{"formula": "Y2Ni4GaGe3", "sg": "P-4m2", "xc": "DFT-r2SCAN", "lattice constant a [Å]": 4.026, "lattice constant c [Å]": 9.718, "crystal density [g/cm³]": 7.381, "mean NN distance [Å]": 2.497, "mean Ga–neighbor distance (4 nearest neighbors) [Å]": 2.384}
{"formula": "ordered ScP0.5As0.5", "sg": "P4/mmm", "case": "Sb(As), 1 out of 8", "xc": "DFT-r2SCAN", "lattice constant a [Å]": 3.838, "lattice constant c [Å]": 5.427, "average bond length at the dopant site (6 nearest neighbors) [Å]": 2.796, "change in average atomic volume [%]": 1.579}
{"formula": "ZnSb2", "sg": "P4_32_12", "xc": "DFT-HSE06", "lattice constant a [Å]": 5.961, "lattice constant c [Å]": 21.28, "crystal density [g/cm³]": 5.427, "mean NN distance [Å]": 2.659, "minimum nearest-neighbour distance [Å]": 2.658}
{"formula": "TaZn3", "sg": "P4/mmm", "xc": "DFT-PBEsol", "lattice constant a [Å]": 2.848, "lattice constant c [Å]": 7.176}
{"formula": "VAu6Cu", "sg": "Pmmm", "case": "Pt substituting for Cu, 1 in 4", "xc": "DFT-PBEsol", "lattice constant a [Å]": 3.998, "unit-cell parameter b [Å]": 4.009, "lattice constant c [Å]": 8.104, "average bond length at the dopant site (12 nearest neighbors) [Å]": 2.864, "change in average atomic volume [%]": 0.605}
{"formula": "Sn3SiS4Te4", "sg": "P1", "xc": "r²SCAN+D3(BJ)", "remark": "doubtful: two programs disagree under rev-vdW-DF2", "lattice constant a [Å]": 7.082, "unit-cell parameter b [Å]": 7.546}
{"formula": "Mn3Co5Ni2", "sg": "P4/mmm", "case": "Ir(Co) (site 3 of 3), with 20% iridium", "xc": "DFT-PBEsol", "remark": "not the ground state; doubtful", "lattice constant a [Å]": 2.511, "lattice constant c [Å]": 17.30, "average bond length at the dopant site (12 nearest neighbors) [Å]": 2.549, "change in average atomic volume [%]": 5.474}
{"formula": "Na2GaI3", "sg": "Immm", "case": "S(I) (site 2 of 2), 1 out of 27", "xc": "DFT-r2SCAN", "lattice constant a [Å]": 4.588, "unit-cell parameter b [Å]": 6.429, "lattice constant c [Å]": 13.81, "average bond length at the dopant site (6 nearest neighbors) [Å]": 2.881, "change in average atomic volume [%]": -2.045}
{"formula": "TaWS4", "sg": "R3m", "xc": "r²SCAN+D3(BJ)", "lattice constant a [Å]": 3.246, "lattice constant c [Å]": 36.59}
{"formula": "C40 MoSi2", "case": "Mn(Si), 1 out of 18", "xc": "DFT-r2SCAN", "lattice constant a [Å]": 4.618, "lattice constant c [Å]": 6.540, "average bond length at the dopant site (10 nearest neighbors) [Å]": 2.630, "change in average atomic volume [%]": 0.908}
{"formula": "ScIrCoGa", "sg": "F-43m", "case": "Zr(Sc), 1 out of 8", "xc": "DFT-r2SCAN", "lattice constant a [Å]": 6.133, "average bond length at the dopant site (8 nearest neighbors) [Å]": 2.662, "change in average atomic volume [%]": 2.123}
{"formula": "Ti3Sn", "sg": "I4/mmm", "case": "Nb(Ti) (site 1 of 2), 1 out of 27", "xc": "DFT-r2SCAN", "lattice constant a [Å]": 4.048, "lattice constant c [Å]": 8.778, "average bond length at the dopant site (12 nearest neighbors) [Å]": 2.958, "change in average atomic volume [%]": 0.215}
{"formula": "In5NAs4", "sg": "Imm2", "case": "Fe(In) (next to 2 N), 1 out of 15", "xc": "DFT-r2SCAN", "lattice constant a [Å]": 4.125, "unit-cell parameter b [Å]": 20.93, "lattice constant c [Å]": 5.773, "average bond length at the dopant site (2 nearest neighbors) [Å]": 2.071, "change in average atomic volume [%]": -1.728}
{"formula": "Ta3CSe3", "case": "two-dimensional crystal", "xc": "DFT-r2SCAN", "lattice constant a [Å]": 5.729, "unit-cell parameter b [Å]": 9.923, "thickness between the outermost atoms [Å]": 5.903}
{"formula": "Y2Ir4NiGa3", "sg": "C222", "case": "Fe(Ir) (site 1 of 3), 1 out of 12", "xc": "DFT-PBEsol", "lattice constant a [Å]": 5.584, "unit-cell parameter b [Å]": 5.573, "lattice constant c [Å]": 10.89, "average bond length at the dopant site (4 nearest neighbors) [Å]": 2.473, "change in average atomic volume [%]": -0.670}
{"formula": "Pb4Sn2S3Se3", "sg": "Pmm2", "case": "Bi substituting for Sn (next to 4 S and 2 Se), 1 in 4", "xc": "DFT-r2SCAN", "lattice constant a [Å]": 4.309, "unit-cell parameter b [Å]": 6.030, "lattice constant c [Å]": 12.66, "average bond length at the dopant site (6 nearest neighbors) [Å]": 2.933, "change in average atomic volume [%]": 0.054}